DFT results

When SrDyIO$_{6}$ (P-31c) is calculated with DFT-r2SCAN, the electron effective mass is 0.71 m₀. When GaVMo3S8 (R3m, rhombohedral) is calculated with DFT-r2SCAN, the electron effective mass is 4.90 m₀. When C$_{14}$H$_{15}$NO$_{6}$ (P-1) is calculated with r2SCAN+rVV10, the electron effective mass is 40.00 m₀. When CrVI4 (P-1) is calculated with r2SCAN+U+rVV10, the electron effective mass is 10.00 m₀.